cubic Y2O3 (Ia-3), Al on Y's site next to Al on Y's site, charge -1, spin 1/2, on the Y site with 6 O at a mean 2.28 Å and the Y site with 6 O at a mean 2.28 Å, about C1 symmetry, nucleus: Y with 6 O at 2.24 to 2.39 Å, 3.83 Å from the atom with the most spin | DD-PBE0 on HSE06 geometries (remark: hardly checked against measurements for such a metal; the orbital term is left out, and may be large; the isotropic part lacks core polarization) | A_iso(⁸⁹Y): -19.9 MHz | A_dip(⁸⁹Y) (A∥ = A_iso + 2A_dip): -2.40 MHz
Pd(111) with 1.0 Br/nm² on the terrace, etch step *Pd + *Br → PdBr(g) (the Pd is an adatom, and takes Br from the terrace), lateral cell area of 1.05 nm² | rev-vdW-DF2//r2SCAN+rVV10 (remark: not checked against measurements; a higher saddle may lie on the way; its electronic state is in doubt) | Ea: 0.14 eV | reverse activation energy from the adsorbed products: 0.12 eV